Calculated properties

With PET-OMAD-S (machine-learned potential), we obtain for wurtzite carborundum (-0.8% isotropic strain within the (10-10) plane) a ΔE vs. the undeformed cell of 2.312 meV/atom and an average of the two in-plane principal stresses (tension taken as positive) of -4.498 GPa.

Calculations on Ge2SSe [Pmn21] (+3% biaxial strain in the (010) plane, other dimensions held) with rev-vdW-DF2 yield a ΔE vs. the undeformed cell of 10.71 meV/atom and an average of the two in-plane principal stresses (tension taken as positive) of 2.489 GPa.

Calculations on CdMnTe2 [Pmmm] (+3.6% shear strain between [010] and [100]) with CHGNet 0.3.0 (machine-learned potential) yield a ΔE vs. the undeformed cell of 1.138 meV/atom and a shearing stress of 0.393 GPa.

With MACE-MPA-0 (machine-learned potential), we obtain for PdNiGe [No. 156] (+1.6% isotropic strain within the (0001) plane) a ΔE vs. the undeformed cell of 2.911 meV/atom and an average of the two in-plane principal stresses (tension taken as positive) of 1.812 GPa.

With RPBE, we obtain for FeSi-type RuSi [P213] (+0.75% biaxial strain in the (110) plane) a ΔE vs. the undeformed cell of 1.777 meV/atom and an average of the two in-plane principal stresses (tension taken as positive) of 2.845 GPa.

Calculations on VC [P-6m2] (-2% biaxial strain in the (0001) plane) with MACE-MPA-0 (machine-learned potential) yield a ΔE vs. the undeformed cell of 12.28 meV/atom and an average of the two in-plane principal stresses (tension taken as positive) of -10.81 GPa.

Calculations on FePtNi6 [P4/mmm] (-1% biaxial strain in the (110) plane) with EAM (force field) yield a ΔE vs. the undeformed cell of 2.248 meV/atom and an average of the two in-plane principal stresses (tension taken as positive) of -3.259 GPa.

Calculations on indium sesquioxide [No. 152] (+1% isotropic strain within the (11-20) plane) with r2SCAN meta-GGA yield a ΔE vs. the undeformed cell of 1.743 meV/atom and an average of the two in-plane principal stresses (tension taken as positive) of 2.523 GPa.

Calculations on Hf₃WC₄ [No. 166] (+1.2% isotropic strain within the (11-20) plane) with SevenNet-0 (machine-learned potential) yield a ΔE vs. the undeformed cell of 4.604 meV/atom and an average of the two in-plane principal stresses (tension taken as positive) of 5.093 GPa.

Calculations on BaPd₂PAs [No. 123] (+3% isotropic strain within the (001) plane) with MACE-MPA-0 (machine-learned potential) yield a ΔE vs. the undeformed cell of 9.062 meV/atom and an average of the two in-plane principal stresses (tension taken as positive) of 2.224 GPa.

Calculations on GeSi₂N₄ [No. 11] (+0.5% isotropic strain within the (100) plane) with GGA-PBE yield a ΔE vs. the undeformed cell of 0.693 meV/atom and an average of the two in-plane principal stresses (tension taken as positive) of 2.108 GPa.

With r²SCAN+D3(BJ), we obtain for elemental phosphorus [No. 64] (+2.4% isotropic strain within the (010) plane) a ΔE vs. the undeformed cell of 10.99 meV/atom and an average of the two in-plane principal stresses (tension taken as positive) of 3.786 GPa.